DFT results

1. CuCa3N2O in P4/mmm: r2SCAN+D3(BJ) theoretical band gap 0.0 eV
2. Ta2PbKO6 in Fm-3m: r²SCAN volume 13 Å³/atom
3. SrO2 in Pnma, -1.6% biaxial strain in the (001) plane: PBEsol median energy of the optical transitions 9.654 eV, energy relative to the unstrained cell 2.755 meV/atom, mean in-plane stress, positive in tension -1.493 GPa
4. Ni3VHf2 in R-3m: PBEsol formation energy -0.4 eV/atom
5. AlLiO2 in P6_3/mmc, external pressure of 4 GPa: r²SCAN theoretical smallest direct gap 4.717 eV
6. C13H10N4Te5 in C2, -1.5% biaxial strain parallel to (010): PET-OMAD-S+D3(BJ) (machine-learned potential) (remark: doubtful: it relaxed to a cell whose proportions differ from the given one's by over 8%) volume 13 Å³/atom
7. Bi6PtFe in C2/m: PET-OMat-S (machine-learned potential) (remark: without LO-TO splitting) highest zone-center phonon frequency 208 cm-1
8. rutile WO2, -0.5% biaxial strain parallel to (100): OFR2 density of states within about 0.2 eV of the Fermi level 0.290 states/eV per atom, energy relative to the unstrained cell 0.714 meV/atom, mean in-plane stress, positive in tension -1.879 GPa
9. W3Ti5CN3 in Imm2, external pressure of 4 GPa: PBEsol volume 12 Å³/atom
10. Ir3FeV2 in Cmmm: PBEsol+SOC (remark: doubtful) theoretical band gap 0.0 eV
11. HfSn3SSe7 in Cm, uniaxial strain ∥ [010]: -0.5%: HSE06 theoretical smallest direct gap 0.999 eV
12. Rb2CaBr4 in I4/mmm: rMS-RPBEl hole mass (harmonic mean over directions) 2.718 m_e
13. Bi2AlS4I in C2/m, +2% biaxial strain in the (001) plane: AM05 theoretical smallest direct gap 1.436 eV
14. β-B2O3 in Cmc2_1: PBEsol lowest optical phonon at the zone centre (negative if imaginary) 274.2 cm⁻¹, mean electronic relative permittivity 3.030, long-wavelength refractive index (mean over directions) 1.741; vs experiment: B2O3 (amorphous, vitreous): refractive index = 1.463 (287.6 K)
15. Cu2MgSiS2TeSe in Cc: r2SCAN-L (remark: doubtful: it includes the strain energy of another functional's geometry) formation energy -0.5 eV/atom
16. AlW2Nb in I4_1/amd: TM density of states within about 0.4 eV of the Fermi level 0.823 states/eV per atom
17. Ga4TeSe3 in Cm, uniaxial strain ∥ [010]: +0.8%: r2SCAN+D3(BJ) volume 26 Å³/atom
18. InB6As7 in R3: SOGGA static dielectric constant 12
19. BAl3P3As in P3m1: MACE-MPA-0 (machine-learned potential) shear modulus (Hill average) 33.03 GPa, Young's modulus (Hill average) 88.01 GPa, elastic constant C11 128.3 GPa, elastic constant C12 73.18 GPa, elastic constant C13 54.20 GPa, elastic constant C33 168.9 GPa
20. P4SiSe8 in F-43m, lattice parameters set to V4SiSe8 values: MS2 theoretical band gap 0.4 eV
21. Ni4PdCoFe2 in P4/mmm: PBEsol lowest optical phonon at the zone centre (negative if imaginary) 141.3 cm⁻¹
22. TiCo3Pd5 in Imm2: SevenNet-l3i5 (machine-learned potential) volume 14 Å³/atom
23. AgC2N3 in Cmcm: r²SCAN (remark: doubtful) hole mass (harmonic mean over directions) 1.114 m_e
24. AlGaS3 in Cmc2_1, (010)-plane biaxial strain: -2.25%, cell clamped out of plane: PBE0 theoretical smallest direct gap 4.569 eV
25. Ti2Hf3Se9Te in P3m1, uniaxial strain ∥ [11-20]: -3%: r2SCAN+D3(BJ) volume 24 Å³/atom
26. SnS in P4/nmm, Cmca starting structure: rev-vdW-DF2 energy relative to the P4/nmm structure -0.67 meV/atom
27. Zn4CdO5 in I4/mmm: r²SCAN formation energy -1.4 eV/atom
28. MoO2 in Pa-3, lattice parameters set to RuO2 values: WC net magnetic moment 0.5 μB/atom
29. SnPb4Se2Te3 in Imm2, +4.5% biaxial strain parallel to (010): WC theoretical band gap 0.6 eV
30. Mg4Na2KCsAs4 in I4mm: mBJ (remark: doubtful) hole mass (harmonic mean over directions) 0.787 m_e
31. ZrHfSiGe in P2_1/m: PET-OMat-S (machine-learned potential) (remark: without LO-TO splitting) highest zone-center phonon frequency 372 cm-1
32. Zn3Hg2S3Te2 in R3m: B3LYP theoretical band gap 0.9 eV